Formula; Method; Result
gas-phase ligand exchange TiCpCl3 + AlH3 → TiHCl3 + AlH2Cp; ωB97X-D3(BJ); "Ti-C distance (reacting bond in the first reactant) 2.32 Å; Ti-C Mayer bond order (reacting bond in the first reactant) 2.13; Hirshfeld charge on the Ti in the first reactant 0.35 e; Al-H distance (reacting bond in the second reactant) 1.59 Å; Al-H Mayer bond order (reacting bond in the second reactant) 0.95; Hirshfeld charge on the Al in the second reactant 0.49 e"
ligand-exchange pathway from Ti(CH3)Cl3 + SiH2Cl2 to TiHCl3 + SiHCl2CH3 in the gas phase; ωB97X-D3(BJ); "Ti-C distance (reacting bond in the first reactant) 2.01 Å; Ti-C Mayer bond order (reacting bond in the first reactant) 1.20; Hirshfeld charge on the Ti in the first reactant 0.45 e; Si-H distance (reacting bond in the second reactant) 1.47 Å; Si-H Mayer bond order (reacting bond in the second reactant) 0.94; Hirshfeld charge on the Si in the second reactant 0.35 e"
gas-phase protolysis Ti(CH3)2Cp2 + N2H4 → Ti(NH2NH)(CH3)2Cp + CpH; ωB97X-D3(BJ); "Ti-C distance (reacting bond in the first reactant) 2.36 Å; Ti-C Mayer bond order (reacting bond in the first reactant) 1.91; Hirshfeld charge on the Ti in the first reactant 0.34 e; H-N distance (reacting bond in the second reactant) 1.02 Å; H-N Mayer bond order (reacting bond in the second reactant) 0.99"
gas-phase ligand exchange Ti(N(CH3)2)3Cp + Zn(C2H5)2 → Ti(N(CH3)2)2(C2H5)Cp + Zn(N(CH3)2)(C2H5); ωB97X-D3(BJ); "Ti-C distance (new bond in the first product) 2.12 Å; Ti-C Mayer bond order (new bond in the first product) 1.08; Hirshfeld charge on the Ti in the first product 0.41 e; Zn-N distance (new bond in the second product) 1.82 Å; Zn-N Mayer bond order (new bond in the second product) 0.98; Hirshfeld charge on the Zn in the second product 0.50 e"